r2SCAN meta-GGA gives ordered Zr<sub>0.5</sub>Ti<sub>0.5</sub>Al in P4/mmm, No. 123 a states at the Fermi level per eV per atom of its element (Zr 4d) of 0.69, a states at the Fermi level per eV per atom of its element (Ti 3d) of 0.76 and a states at the Fermi level per eV per atom of its element (Al 3p) of 0.16.
Experiment gives ZnSnSb2 (I-42d) a band gap of 0.4 eV (chalcopyrite). GW (G0W0@HSE06) predicts that chalcopyrite-type zinc tin antimonide has a theoretical least direct gap of 0.63 eV, a quasiparticle weight at valence top of 0.76 and a quasiparticle weight at conduction bottom of 0.77.
r2SCAN meta-GGA predicts that the 119Sn Mössbauer parameters of Y<sub>2</sub>Pd<sub>2</sub>Sn in C2/c, No. 15 has an isomer shift against CaSnO3 or SnO2 (Sn) of 1.58 mm/s, a quadrupole splitting (Sn) of 0.12 mm/s, a field gradient Vzz (Sn) of -1.26 ×10²¹ V/m² and a field gradient's asymmetry (Sn) of 0.88.
r2SCAN meta-GGA gives MgRh2SnO6 in R3 a nearest neighbours (Mg–O) of 2.03 Å, a nearest neighbours (Sn–O) of 2.03 Å and a nearest neighbours (Rh–O) of 2.06 Å.
r²SCAN+rVV10 predicts that InGaSeS<sub>2</sub> in Cmc2<sub>1</sub>, No. 36 has an electron effective mass of 0.22 electron masses.
HSE06 hybrid DFT gives PbPd2Pa2S6 in P-1 a theoretical least direct gap of 1.66 eV, a theoretical band gap with spin-orbit coupling of 1.43 eV and a theoretical least direct gap with spin-orbit coupling of 1.50 eV.
r²SCAN+U predicts that CaCo<sub>3</sub>(P<sub>2</sub>O<sub>7</sub>)<sub>2</sub> in P2<sub>1</sub>/c, No. 14 has a gap slope with pressure of -9.9 meV/GPa, a theoretical gap slope with log volume of 0.99 eV, a theoretical least direct gap slope with log volume of 0.98 eV, a log moment slope with log volume of 0.01 and a hydrostatic bulk modulus of 100 GPa.
GW (G0W0@r²SCAN) predicts that BaAs<sub>2</sub>P in C2/m, No. 12 has a theoretical least direct gap of 1.62 eV, a quasiparticle weight at valence top of 0.76, a quasiparticle weight at conduction bottom of 0.78, a theoretical band gap with spin-orbit coupling of 1.10 eV and a theoretical least direct gap with spin-orbit coupling of 1.57 eV.
r2SCAN meta-GGA gives Pd5As in C2/m a resistivity times mean free path along worst axis of 17.6 ×10⁻¹⁶ Ω m².
r²SCAN+rVV10 gives α-gallium germanium telluride a bulk modulus of 33 GPa.
r²SCAN+rVV10 gives Ba8Bi5Sb in I-4 (remark: metallic, and in good metals electrons carry most of the heat) a bulk over shear modulus of 2.02, a longitudinal sound speed of 2.73 km/s, a transverse sound speed of 1.49 km/s, a mean sound speed of 1.66 km/s, a Debye temperature of 142 K and a minimum lattice thermal conductivity of 0.26 W/(m K).
r2SCAN meta-GGA predicts that ordered Mg<sub>0.25</sub>Zn<sub>0.75</sub>Se in P-43m, No. 215 has an electrons per atom (filled shells, Zn 3d) of 10, a band centre from the valence band top (filled shells, Zn 3d) of -6.18 eV, an electrons per atom (filled shells, Se 4p) of 5.2 and a band centre from the valence band top (filled shells, Se 4p) of -2.14 eV.
r²SCAN+U predicts that CoF6SbTl in P3, trigonal has a formation energy of -2.27 eV per atom.
HSE06 hybrid DFT gives Ba<sub>2</sub>CeInS<sub>5</sub> in Cmc2<sub>1</sub>, No. 36 a theoretical band gap of 2.28 eV.
r²SCAN shifted to the HSE06 gap gives LiNpNSe in R-3m, No. 166 a refractive index at long wavelengths of 2.81, an electronic permittivity of 7.87, a refractive index at 589 nm of 3.53, a birefringence at long wavelengths of 0.232, a birefringence at 589 nm of 0.868 and an onset of direct absorption at 1 per μm of 2.10 eV.
r²SCAN+rVV10 predicts that YPoBr in Pmmn has a mean Bader basin volume (Y) of 16.3 Å³, a mean Bader basin volume (Po) of 49.0 Å³ and a mean Bader basin volume (Br) of 41.9 Å³.